DFT results

A free-standing 1.13 nm thick (110) film of tetragonal moly disilicide (I4/mmm, no. 139) (5 atomic layers, with 5.6 H atoms/nm² adsorbed in an ordered layer on the top face) was studied in RPBE on rescaled r2SCAN geometries (remark: not checked against measurements), where its adsorption energy per H atom relative to ½ H2 (negative = bound, no ZPE) equals -0.11 eV.